DFT results

Formula	Space group	System	Method	Remark	Volume [Å³ per atom]
AlCLa3	Pm-3m, cubic	-	PBEsol	-	27
TiRhCuAl	F-43m	-	MS-B86bl	-	14
CsSeTeY	R3m, rhombohedral	-	r²SCAN+D3(BJ)-ATM+SOC	-	35
S3SeSn6Te2	C2/m, monoclinic	-	PET-OMat-S (machine-learned potential)	-	28
Y3PdAl3Si2	P-62m	-	PET-OMat-S (machine-learned potential)	-	20
Sn3Pt2S8Se2	P3m1	-0.5% uniaxial strain along [11-20]	PET-OMat-S+D3(BJ) (machine-learned potential)	-	21
MoNb3Ru2	Cmmm, orthorhombic	-1.5% biaxial strain in the (001) plane	PET-MAD-S 1.6 (machine-learned potential)	-	16
MnNi4Pt	P2/m, monoclinic	-	PET-OMat-S (machine-learned potential)	-	12
Ga3InN6Sc2	P-3m1, trigonal	-	r2SCAN	-	11
F6NbTi	Fm-3m, cubic	-	PBEsol	-	16
Al2Ga2Y	I4/mmm, tetragonal	-	WC	-	20
aluminium niobate	I-4m2, tetragonal	-	HSE06	-	11
AlSScSe3Zn	P1, triclinic	-	LDA	-	24
MoTa4Ti	C2/m, monoclinic	+1.5% uniaxial strain along [100]	EAM (force field)	-	18
Al4Ga3InP8	R3m, rhombohedral	-	MACE-MPA-0 (machine-learned potential)	-	21
cubic Ca2Sn	Fm-3m	-2% uniaxial strain along [001]	r2SCAN	-	35
Hg2Mg3Te5	R3m, rhombohedral	at 1 GPa	LDA	-	32
CrFeF6	R-3	-	HSE06	not the ground state	13
AsB2N	R3m, rhombohedral	-	MS0	-	10
GaInP2	Cmmm, orthorhombic	at 1.5 GPa	PBEsol+D3	-	23
GeN4Sc2Zn	I-4, tetragonal	+1.6% biaxial strain in the (110) plane	PBEsol	-	13
NbPt2Zn	P4/mmm, tetragonal	-	HSE06	-	15
B2BaRh3	P6/mmm, hexagonal	-	r2SCAN	-	14
GaCl2Br	C2/m	-	rVV10	-	30